formula & space group & system & theory & remark & result \\
\hline
InP & F-43m & substitutional Cu on the In site at the P core of the Lomer edge dislocation, Burgers vector 1/2⟨110⟩, line along ⟨110⟩, glide plane (001), core structure: 5/7 ring, one defect per 16.7 Å of line & r2SCAN & this method missed its lab check in Si; includes the potential of a charged line, which depends on the cell; the crystal between the cell's cores is strongly sheared & binding energy to the dislocation (positive = attractive) at a Fermi level 0.37 eV above the VBM 1.02 eV; binding energy to the dislocation (positive = attractive) at a Fermi level 0.61 eV above the VBM 0.92 eV \\
GaN & P63mc & Ga-site Y at a c-type TSD, b = [0001], line direction [0001], lowest-energy core found, one defect every 10.4 Å along the line & dielectric-dependent r2SCAN hybrid on r2SCAN geometries & the same calculation in r2SCAN missed its lab check in Si & binding energy to the dislocation in charge state 0 (positive = attractive) 1.61 eV \\
SiC & P63mc & substitutional Nb on the Si site at a pure-edge threading dislocation (b = a), 4H crystal, dislocation running along [0001], b = 1/3⟨11-20⟩, plane of glide (1-100), energetically preferred core of those found, line coverage of one defect per 10.1 Å & dielectric-dependent r2SCAN hybrid on r2SCAN geometries & the same calculation in r2SCAN missed its lab check in Si; may not be converged with the cell's size; a better reconstructed core would probably bind less & defect–dislocation binding energy at midgap E_F, q = 0 at the core and q = +1 in the bulk, positive for attraction 3.80 eV \\
Ge & Fd-3m & interstitial Pd at the 90° Shockley partial, Burgers vector 1/6⟨112⟩, line along ⟨110⟩, glide plane (111), core structure: glide set, with the double-period reconstruction, one defect per 16.1 Å of line & dielectric-dependent r2SCAN hybrid on r2SCAN geometries & the same calculation in r2SCAN missed its lab check in Si; an electronic state is unsure & binding energy to the dislocation in charge state 0 (positive = attractive) 0.86 eV \\
AlN & P63mc & substitutional Sc on the Al site at a pure-edge threading dislocation (b = a), Burgers vector 1/3⟨11-20⟩, line along [0001], glide plane (1-100), core structure: 4 ring, one defect per 10.0 Å of line & r2SCAN & this method missed its lab check in Si; the clean core has a lower form, which was corrected for & binding energy to the dislocation in charge state 0 (positive = attractive) 2.35 eV \\
Pd & Fm-3m & substitutional V on the Pd site at the 1/2⟨110⟩ edge dislocation, b = 1/2⟨110⟩, line direction ⟨112⟩, slip plane (111), defect spacing of 9.5 Å along the line & RPBE on PBEsol geometries & the same calculation in r2SCAN missed its lab check in other metals & binding energy to the dislocation (positive = attractive) 0.10 eV \\
Si & Fd-3m & C_Si at the vacancy-type Frank partial, Burgers vector 1/3⟨111⟩, line along ⟨110⟩, fault plane (111), core structure: 5/7 ring, with every atom fourfold, one defect per 15.4 Å of line & dielectric-dependent r2SCAN hybrid on r2SCAN geometries & the same calculation in r2SCAN missed its lab check & binding energy to the dislocation in charge state 0 (positive = attractive) 1.74 eV \\
Ta & Im-3m & Hf substituting for Ta at a ⟨100⟩ edge dislocation, ⟨100⟩(011) slip system, dislocation line along ⟨011⟩, one defect every 9.3 Å along the dislocation & r2SCAN on PBEsol geometries & this method missed its lab check & binding energy to the dislocation (positive = attractive) 1.11 eV \\